YPtSn in P-62m, (10-10) facet, 6.4 Å thick film by SOGGA (remark: doubtful) -> density of states within about 0.2 eV of the Fermi energy 0.691 states/eV per atom
MoNi8 in I4/mmm, (100) facet, 7.4 Å thick film by GGA-PBEsol -> density of states within about 0.2 eV of the Fermi energy 1.400 states/eV per atom, near-EF spin polarization -53.22 %, maximum local spin moment 0.574 μ_B
Sc2ZnGa in Fm-3m, (110) facet, 7.0 Å thick film by WC -> density of states within about 0.2 eV of the Fermi energy 0.928 states/eV per atom
SrTl3 in Pm-3m, (111) facet, 8.4 Å thick film by r2SCAN meta-GGA -> density of states within about 0.2 eV of the Fermi energy 0.703 states/eV per atom
Ag6Al in C2/m, (001) facet, 12.6 Å thick film by r²SCAN+D3(BJ)-ATM -> density of states within about 0.2 eV of the Fermi energy 0.261 states/eV per atom
TaNi3 in R-3m, (0001) facet, 12.8 Å thick film by r²SCAN+rVV10 -> density of states within about 0.2 eV of the Fermi energy 0.396 states/eV per atom
SrZn2InGa in Imm2 by GGA-PBEsol -> density of states within about 0.2 eV of the Fermi energy 0.347 states/eV per atom, G_VRH 32.94 GPa, isotropic Young's modulus in the Voigt–Reuss–Hill (VRH) scheme 82.67 GPa, polycrystalline Poisson's ratio ν (Hill average) 0.255, longitudinal sound velocity vl (polycrystalline) 3.990 km s⁻¹, shear sound speed (polycrystalline) 2.289 km s⁻¹
Y3ZnGa3Ge2 in P-62m, (10-10) facet, 12.2 Å thick film by HSE06 hybrid DFT -> density of states within about 0.2 eV of the Fermi energy 0.283 states/eV per atom